With MACE-MPA-0 (machine-learned potential), we obtain for the Ni_{Rh} defect in intermetallic MoIr2Rh (space group Cmcm) (on 1 of 8 sublattice sites) a substitution energy of 0.36 eV.
With MACE-MPA-0 (machine-learned potential), we obtain for S substituting for Se in Pd3Se2 (space group R3) (1 in 14) a substitution energy of 0.28 eV.
With PET-OMat-S (machine-learned potential), we obtain for Sn substituting for Sb in Ti6CSb (space group R-3) (1 in 4) a substitution energy of 0.27 eV.
Calculations on the Cd_{Mg} defect (site 1 of 4) in intermetallic Mg9In2Sn (space group P4/mmm) (on 1 of 36 sublattice sites) with PET-OMat-S (machine-learned potential) yield a substitution energy of 0.04 eV.
With mBEEF, we obtain for the Sc_{Bi} defect in tetradymite-type Bi2Te2Se (space group R-3m) (on 1 of 14 sublattice sites) (remark: doubtful: it includes the strain energy of another functional's geometry) a substitution energy of -3.28 eV.
With r²SCAN, we obtain for the Pb_{Ga} defect in intermetallic ZrNi4Ga (space group F-43m) (on 1 of 4 sublattice sites) a substitution energy of 1.35 eV.
Calculations on the Au_{Ta} defect in M-type lutetium tantalate (space group C2/c) (on 1 of 4 sublattice sites) with PBEsol yield a substitution energy of 11.76 eV.
With r²SCAN+rVV10, we obtain for the Cd_{Al} defect in MgTi2Ir2Co2Al (space group P-4m2) (on 1 of 4 sublattice sites) (remark: doubtful: it includes the strain energy of another functional's geometry) a substitution energy of 2.56 eV.